DFT results

Task: estimate the SOGGA result for Nb<sub>Mo</sub><sup>0</sup> in MoNb<sub>6</sub>TaC<sub>4</sub> (space group P3m1, No. 156) (48-atom cell).
Answer: near-Fermi-level density of states (DOS, window half-width ≈ 0.4 eV) 0.462 states/eV per atom

Q: What does DFT-r2SCAN give for SnAuAs (space group P3m1, No. 156)?
A: The unit-cell parameter a is 3.926 angstrom, the lattice constant c is 4.888 angstrom, the mass density is 9.940 g/cm3, the average nearest-neighbor distance is 2.730 angstrom and the shortest interatomic distance is 2.688 angstrom.

Task: estimate the DFT (LDA) result for the (010) surface of SrS3 (space group Aea2) (4.0 Å film) (remark: doubtful: it includes the strain energy of another functional's geometry).
Answer: E<sub>surf</sub> 0.43 J m⁻²

Q: What does DFT-r2SCAN give for Pt3In (space group P63/mmc)?
A: The unit-cell parameter a is 5.703 angstrom, the lattice constant c is 4.618 angstrom, the mass density is 17.88 g/cm3, the average nearest-neighbor distance is 2.815 angstrom and the shortest interatomic distance is 2.803 angstrom.
In experiments on Pt3In (yixunite, Pm-3m), the density is 18.33 g/cm³.